DFT results

* SrHf(BO3)2 (R-3), hole transport: r²SCAN + spin-orbit coupling Seebeck coefficient S at T = 300 K and doping concentration 1e+18 cm⁻³ 686 uV/K, Seebeck coefficient S at T = 300 K and doping concentration 1e+19 cm⁻³ 488 uV/K, Seebeck coefficient S at T = 300 K and doping concentration 1e+20 cm⁻³ 294 uV/K, Seebeck coefficient S at T = 300 K and doping concentration 1e+21 cm⁻³ 126 uV/K
* CuHg2AlS4 (I-4), electron carriers: HSE06 + spin-orbit coupling Seebeck coefficient S at T = 300 K and doping concentration 1e+18 cm⁻³ -264 uV/K, Seebeck coefficient S at T = 300 K and doping concentration 1e+19 cm⁻³ -101 uV/K, Seebeck coefficient S at T = 300 K and doping concentration 1e+20 cm⁻³ -28 uV/K
* BaSrGaGeN (P21/m), hole transport: r²SCAN + spin-orbit coupling (remark: The undoped crystal's own electrons and holes change the coefficient by 10 μV/K or more up to 10¹⁹ per cm³ at 300 K, up to 10²⁰ at 600 K and up to 10²⁰ at 900 K, and the second set's often at heavier doping and lower temperature too. Those values hang on the gap, and on giving electrons and holes the same relaxation time. r2SCAN usually makes a gap too narrow. HSE06 gives these bands a gap of 0.37 eV) Seebeck coefficient S at T = 300 K and doping concentration 1e+18 cm⁻³ 169 uV/K, Seebeck coefficient S at T = 300 K and doping concentration 1e+19 cm⁻³ 244 uV/K, Seebeck coefficient S at T = 300 K and doping concentration 1e+20 cm⁻³ 107 uV/K, Seebeck coefficient S at T = 300 K and doping concentration 1e+21 cm⁻³ 11 uV/K
* SbSiTe3 (R-3), electrons: r²SCAN + spin-orbit coupling (remark: The undoped crystal's own electrons and holes change the coefficient by 10 μV/K or more up to 10¹⁸ per cm³ at 600 K and up to 10¹⁹ at 900 K, and the second set's often at heavier doping and lower temperature too. Those values hang on the gap, and on giving electrons and holes the same relaxation time. r2SCAN usually makes a gap too narrow. HSE06 gives these bands a gap of 0.66 eV) Seebeck coefficient S at T = 300 K and doping concentration 1e+18 cm⁻³ -277 uV/K, Seebeck coefficient S at T = 300 K and doping concentration 1e+19 cm⁻³ -120 uV/K, Seebeck coefficient S at T = 300 K and doping concentration 1e+20 cm⁻³ -81 uV/K, Seebeck coefficient S at T = 300 K and doping concentration 1e+21 cm⁻³ -44 uV/K